Simulation summary

Compound  Symmetry  System  Method  Remark  Result
KBe$_2$(BO$_3$)F$_2$  R32  holes  r2SCAN+SOC  -  Seebeck coefficient at room temperature and a carrier concentration of 1e+18 cm⁻³ 728 μV K⁻¹; Seebeck coefficient at room temperature and a carrier concentration of 1e+19 cm⁻³ 529 μV K⁻¹; Seebeck coefficient at room temperature and a carrier concentration of 1e+20 cm⁻³ 332 μV K⁻¹; Seebeck coefficient at room temperature and a carrier concentration of 1e+21 cm⁻³ 139 μV K⁻¹
In$_2$F$_3$  C2/m  holes  r2SCAN+SOC  -  Seebeck coefficient at room temperature and a carrier concentration of 1e+18 cm⁻³ 527 μV K⁻¹; Seebeck coefficient at room temperature and a carrier concentration of 1e+19 cm⁻³ 331 μV K⁻¹; Seebeck coefficient at room temperature and a carrier concentration of 1e+20 cm⁻³ 150 μV K⁻¹; Seebeck coefficient at room temperature and a carrier concentration of 1e+21 cm⁻³ 36 μV K⁻¹
Y$_2$Ru$_3$Ge$_5$  Ibam  electrons in the conduction band  r2SCAN+SOC  The undoped crystal's own electrons and holes change the coefficient by 10 μV/K or more up to 10²¹ per cm³ at 300 K, up to 10²¹ at 600 K and up to 10²¹ at 900 K, and the second set's often at heavier doping and lower temperature too. Those values, of which some even have their sign reversed, hang on the overlap, and on giving electrons and holes the same relaxation time. HSE06 gives these bands no gap  Seebeck coefficient at room temperature and a carrier concentration of 1e+18 cm⁻³ 6 μV K⁻¹; Seebeck coefficient at room temperature and a carrier concentration of 1e+19 cm⁻³ 5 μV K⁻¹; Seebeck coefficient at room temperature and a carrier concentration of 1e+20 cm⁻³ -7 μV K⁻¹; Seebeck coefficient at room temperature and a carrier concentration of 1e+21 cm⁻³ -19 μV K⁻¹
Li$_2$O$_2$  C2/m  electrons in the conduction band  HSE06+SOC  -  Seebeck coefficient at room temperature and a carrier concentration of 1e+18 cm⁻³ -575 μV K⁻¹; Seebeck coefficient at room temperature and a carrier concentration of 1e+19 cm⁻³ -378 μV K⁻¹; Seebeck coefficient at room temperature and a carrier concentration of 1e+20 cm⁻³ -188 μV K⁻¹; Seebeck coefficient at room temperature and a carrier concentration of 1e+21 cm⁻³ -50 μV K⁻¹
ScSbTe3  Pnma  electrons  r2SCAN+SOC  The undoped crystal's own electrons and holes change the coefficient by 10 μV/K or more up to 10¹⁸ per cm³ at 600 K and up to 10¹⁹ at 900 K, and the second set's often at heavier doping and lower temperature too. Those values hang on the gap, and on giving electrons and holes the same relaxation time. r2SCAN usually makes a gap too narrow. HSE06 gives these bands a gap of 0.95 eV  Seebeck coefficient at room temperature and a carrier concentration of 1e+18 cm⁻³ -518 μV K⁻¹; Seebeck coefficient at room temperature and a carrier concentration of 1e+19 cm⁻³ -321 μV K⁻¹; Seebeck coefficient at room temperature and a carrier concentration of 1e+20 cm⁻³ -136 μV K⁻¹; Seebeck coefficient at room temperature and a carrier concentration of 1e+21 cm⁻³ -22 μV K⁻¹
BaMgSnSb2  Cmc21  holes  HSE06+SOC  -  Seebeck coefficient at room temperature and a carrier concentration of 1e+18 cm⁻³ -2 μV K⁻¹; Seebeck coefficient at room temperature and a carrier concentration of 1e+19 cm⁻³ -2 μV K⁻¹; Seebeck coefficient at room temperature and a carrier concentration of 1e+20 cm⁻³ -2 μV K⁻¹; Seebeck coefficient at room temperature and a carrier concentration of 1e+21 cm⁻³ 5 μV K⁻¹
RbAuI$_3$  C2/m  holes  HSE06+SOC  -  Seebeck coefficient at room temperature and a carrier concentration of 1e+18 cm⁻³ 507 μV K⁻¹; Seebeck coefficient at room temperature and a carrier concentration of 1e+19 cm⁻³ 311 μV K⁻¹; Seebeck coefficient at room temperature and a carrier concentration of 1e+20 cm⁻³ 137 μV K⁻¹; Seebeck coefficient at room temperature and a carrier concentration of 1e+21 cm⁻³ 40 μV K⁻¹
Cd$_2$ZnSe$_3$  Imm2  electrons in the conduction band  r2SCAN+SOC  -  Seebeck coefficient at room temperature and a carrier concentration of 1e+18 cm⁻³ -213 μV K⁻¹; Seebeck coefficient at room temperature and a carrier concentration of 1e+19 cm⁻³ -71 μV K⁻¹